First-principles data

At the PBE level, Mg2CdZnO4 (Pm) (remark: without LO-TO splitting) shows a highest zone-center phonon of 567 cm⁻¹.
According to PET-MAD-S 1.6 (machine-learned potential), ordered W0.6Mo0.4N (P-6m2) has an elastic constant C44 of 75.27 GPa, a Poisson's ratio (Hill average) of 0.336, a longitudinal speed of sound in a polycrystal of 5.938 km/s, a transverse speed of sound in a polycrystal of 2.954 km/s and an elastic Debye temperature of 456.3 K.
According to MS2, Cd2ZnSeTe2 (P3m1) (+1.6% biaxial strain in the (10-10) plane) has a computed band gap of 0.28 eV.
At the PBE level, ordered Si0.125Ge0.875 (Amm2) shows a lattice constant a of 4.049 Å, a lattice constant b of 8.088 Å, a lattice constant c of 11.41 Å, a density of 4.770 g/cm³, a mean distance to the nearest neighbour of 2.459 Å and a shortest distance from Ge to its first shell of neighbours of 2.440 Å.